Calculations on Ta₁₆TiZr₃N₂₄ (P312, No. 149) with r²SCAN yield a V/N of 11.2 A^3/atom. Calculations on Pt₂CuCaO₆ (Cmmm, No. 65) with r²SCAN yield a V/N of 11.6 A^3/atom.